Simulation summary

## ordered Hf0.5Zr0.5O2 in Cmmm, No. 65, Cr dopant on a Zr site (Cr_Zr)
hybrid DFT (HSE06) results
remark: less sure for a partly filled d or f shell; the host's gap may be too narrow; this method missed its lab check
ε(0/+) − Ev: 0.66 eV
Ec − ε(0/+): 4.69 eV
ε(−/0) − Ev: 1.24 eV
Ec − ε(−/0): 4.11 eV
ε(2−/−) − Ev: 4.58 eV
Ec − ε(2−/−): 0.78 eV

## α-aluminium oxide in R-3c, No. 167, vacancy–Ge defect pair (v_O–Ge_Al), total magnetic moment 1 μB for q = -2 and 0 μB for q = -3
DD-r2SCAN + one-dimensional multiphonon theory with HSE06 coupling results
remark: the same atoms are lower as another defect; a lower electronic state was found; such values missed their lab check badly, and real capture can be far faster
electron capture cross section by direct multiphonon emission at 300 K for the defect in charge state -2: 8.9e-20 cm²

## Cl/W(110) with 7.1 Cl per nm² added to the bare surface, one impact of a neutral 25 eV Ar atom, normal-incidence trajectory, lateral offset 1.48 Å from Cl (1.9 Å above top) and 0.57 Å from W (at top), T = 0 K, evaluated when the force on the projectile is greatest
PBEsol on r2SCAN geometries results
remark: not checked against measurements; one trajectory, not a mean
relative potential energy (reference: substrate at rest, projectile far from the surface): 11.07 eV

## borophosphosilicate glass (BPSG) with 3 B and 2 P atoms per 14 Si atoms (Si28B6P4O75 cell), reaction B-O + HBr → B-Br + H-O of one molecule with one B-O bond, for one 1.37 Å B–O bond chosen for a low-energy transition state, attacked B bonded to 3 O, leaving O bonded to 1 B and 1 Si with a bond angle of 118°
transition-state theory on r2SCAN+rVV10 results
remark: not checked against measurements; the glass is a bond-switching model; may be several orders of magnitude too high; the attacked bond doesn't fully break; no tunnelling or back reaction
log10 of the reaction rate constant k in s⁻¹ at 25 °C, starting from the molecular precursor state beside the bond: -6.3
reaction rate per bond at 25 °C in equilibrium with a gas reservoir at 1 bar (log10 of the value in s⁻¹): -6.8

## wurtzite aluminium nitride, Ti–O defect pair (Ti_Al–O_N), charge +1, spin 1/2, about Cs symmetry, nucleus: Ti with 3 N at 1.94 to 2.07 Å and 1 O at 2.10 Å, part of the defect and with the most spin
hybrid DFT (HSE06) results
remark: transition-metal guests' couplings missed their lab check; the orbital term is left out, and may be large
⁴⁷Ti anisotropic hyperfine coupling b (A∥ = a + 2b): 16.0 MHz

## reaction of Si(NHSiH3)3-NH2 (Si3N4 cluster model) with two HF in water to break the Si–N bond, 3 more waters included explicitly, 1 mol dm⁻³ etchant with its components already associated, proceeds associatively
ωB97M-V/C-PCM//B3LYP-D4 results
remark: this method missed its lab check
relative Gibbs energy of the intermediate adduct (25 °C, separated reactants taken as zero): -36.8 kJ mol⁻¹

## α-cristobalite SiO2(101) surface with 4.9 single silanol groups per nm², band of the O-H stretch of hydrogen-bonded OH bonded to Si (the higher in wavenumber of 2 such; one mode per cell) at the reacting site after the step Ru(chd)(CO)3 → Ru(chd)(CO)2* + CO (chd = 1,3-cyclohexadiene), 1.6 nm² surface cell
DFT (PBEsol) results
remark: such values missed their lab check in r2SCAN+rVV10; the product may have lower forms
ω_harm: 3596 cm-1

## ZrO2 in non-crystalline form, reaction Zr-O + HBr → Zr-Br + H-O of one molecule with one Zr-O bond, a single typical 2.05 Å bond between the attacked Zr (bound to 7 O) and the leaving O (bound to 3 Zr, angles to the bond 98° and 140°)
r2SCAN+rVV10 results
remark: this method missed its lab check on reaction energies; a learned potential made the glass; other bonds change too; the search is unsure in glasses with a metal; the molecule falls apart with no barrier; the attacked bond doesn't fully break; includes a lasting rearrangement of the glass
overall reaction energy from the free gas molecule and guest-free glass to the product (negative if downhill): 2.04 eV

## O at an interstitial site of the asymmetric 104° (2 -3 5)/(-1 0 -1) grain boundary in NiSi with the MnP structure, site no. 111 of 156 in order of increasing energy from a machine-learning potential, 0.79 solutes per nm²
DFT (PBEsol) results
remark: not checked against measurements; may depend on the cell's size
E_seg (vs. most stable site in bulk NiSi, negative = bound): -0.38 eV

## the reaction BH3* → BH2* + H* on Mo(321) precovered with 6.3 I per nm², 1.11 nm² cell
optB88-vdW//rev-vdW-DF2 results
remark: not checked against measurements
surface reaction energy ΔE, each adsorbate in its own cell: -0.44 eV

## antipolar orthorhombic Pbca HfO2 with cation fractions of 9.38% yttrium and 9.38% vanadium, relaxed lattice parameters and positions (zero stress), one Hf26Y3V3O64 SQS, no configurational averaging
DFT (PBEsol) results
remark: not checked against measurements
shortest pseudocubic lattice parameter: 4.984 Å
median of the three pseudocubic lattice parameters: 5.049 Å
long-axis lattice parameter of the pseudocubic cell: 5.211 Å

## atomic I adsorbed on Si-terminated C54-TiSi2(111) precovered with 3.7 N(CH3)2 per nm², supercell area of 1.36 nm²
rev-vdW-DF2 results
nearest surface Si distance from adsorbate I: 2.91 Å
nearest surface Ti distance from adsorbate I: 3.01 Å

## wurtzite zinc(II) oxide, vacancy–Ag defect pair (v_Zn–Ag_Zn), lowest-energy configuration for each charge state
DD-r2SCAN results
remark: not checked against measurements
ε(−/0) − Ev: 1.20 eV
dε(0/-1)/dP, referenced to the VBM: -10 meV/GPa
pressure dependence of the (0/-1) level depth below EC, d(EC − ET)/dP: 26 meV/GPa

## Ge(100)-(2×1), with one OH and one H on each dimer, and every OH on the same side of the row, etch step (*Ge)2(*GeH)Ge(OH) + H2O(g) + H2O(g) → (*Ge)(*GeH)Ge(OH)2 + *GeH + H2O(g) (H2O breaking the Ge-Ge back bond, with a second H2O as the proton's relay), at the Ge that starts bonded to O at 1.80, Ge at 2.44, Ge at 2.45 and Ge at 2.52 Å, whose 2.45 Å bond breaks, 1.28 nm² cell
r2SCAN+rVV10 results
remark: this method missed its lab check on barriers
activation barrier relative to the adsorbed reactants: 1.92 eV
ΔETS vs. isolated reactants: 0.47 eV
transition-state energy relative to the adsorbed products: 0.85 eV

## boron interstitial in amorphous MoN, seeded in the largest open-volume sites and relaxed, site-averaged
DFT (r2SCAN) results
remark: this method missed its lab check; a learned potential made the glass; single hops understate the barrier to diffusion
lowest barrier for a single hop: 1.17 eV
E_sol at the saddle point of the easiest hop, referenced to bulk B: 0.83 eV

## amorphous TiSi2O6, one NO molecule, at one cell's bottleneck, in a ring of 3 Ti, 4 Si and 7 O atoms, centred 2.12 Å from the nearest atom of the undisturbed glass, closest contact O to O 2.47 Å
transition-state theory on r2SCAN+rVV10 results
remark: not checked against measurements; a learned potential made the glass; the search can miss sites where the gas takes an electron or reacts; may hold only below about 10^5 Pa; the top is approximate, as no saddle converged; uncertain by an order of magnitude or more; a real film may be far more permeable
log10 of that cell's dilute-gas permeability in mol/(m s Pa) at 25 °C: -29.2

## La_Zr–V_O pair at the 180° (010) DW in polar o-phase ZrO2 (Pca2_1), tetragonal order retained and polar layers in registry across the DW, defect charge +1, sites (0, 0, 0) and (0.25, -0.25, -0.25) of the nonpolar reference cell, O site coordination 3, 1 pair/54 Å² of DW, DW propagation by intra-tetrahedral O displacement
HSE06 on r2SCAN+rVV10 geometries results
remark: not checked against measurements
domain-wall motion barrier without the defect, for the same wall area: 0.041 eV

## amorphous HfAl2O5, reaction Al-O + HCl → Al-Cl + H-O of one molecule with one Al-O bond, at one 1.8 Å bond picked as typical, with the attacked Al bonded to 5 O, and the leaving O to 2 Al and 1 Hf at angles of 101° and 103° to the bond
r2SCAN on r2SCAN+rVV10 geometries results
remark: the same calculation in r2SCAN+rVV10 missed its lab check on reaction energies; a learned potential made the glass; other bonds change too; the search is unsure in glasses with a metal; the molecule falls apart with no barrier; the attacked bond doesn't fully break; includes a lasting rearrangement of the glass
overall reaction energy from the free gas molecule and guest-free glass to the product (negative if downhill): 2.96 eV

## dissociation of adsorbed AlH(CH3)2 into adsorbed AlH(CH3) and CH3 on the Al/Ni-terminated NiAl(110) surface bearing 2.4 acetylacetonate (acac) per nm², 1.64 nm² cell, acac: acetylacetonate
r2SCAN+rVV10//rev-vdW-DF2 results
remark: the same calculation in rev-vdW-DF2 missed its lab check on clean surfaces' barriers
transition-state energy relative to the separately adsorbed products: 0.75 eV
transition-state level on the energy profile, with the gas-phase reactant as zero: -1.57 eV

## V_As defect in the interface region of HfO2 on GaAs(110), GaAs side of interface 1 (upper (110) face, against HfO2), 7.1 Å deep, coordinated by 4 Ga
hybrid DFT (HSE06) results
remark: one site in one model; shallow levels aren't counted; the defect moves or rebonds away from this site
preferred charge state in the p-type limit (Fermi level at the GaAs VBM): 1 e
stable charge state for the Fermi level at the GaAs conduction band minimum: -3 e

## an extra Mo atom in amorphous GeSe, mean over cells' lowest sites
HSE06 on r2SCAN geometries results
remark: not checked against measurements; a learned potential made the glass; an electronic state is unsure
ε(2+/3+) − Ev: 0.31 eV
ε(+/2+) − Ev: 0.38 eV
ε(0/+) − Ev: 0.57 eV

## clean β-Mo2N(001), ordered monolayer of the carboxylic acid C19H38O2 (R-COOH → RCOO* + ½ H2, R = octadecyl), 5.54 molecules/nm², 1 per cell
r2SCAN+rVV10 on rev-vdW-DF2 geometries results
remark: this kind of calculation missed its lab check; r2SCAN+rVV10's magnetism here may be an artefact; such changes were mostly too negative
work function difference (coated minus uncoated): -0.91 eV

## zinc-blende BP in F-43m, Ba on B's site
DD-RSH-CAM results
remark: not converged with the cell's size; this method missed its lab check
ε(0/+) − Ev: 0.53 eV
Ec − ε(0/+): 1.43 eV

## SiH3N(CH3)2 at Si-terminated MoSi2(112) (tetragonal polymorph) precovered by 1.8 C6H6 per nm², supercell area of 1.65 nm²
rev-vdW-DF2 results
remark: this method missed its lab check on clean surfaces; an adsorbed state may be short-lived; the clean surface's cell may differ in width
shift in adsorption energy vs. the clean surface (positive if weaker): 0.50 eV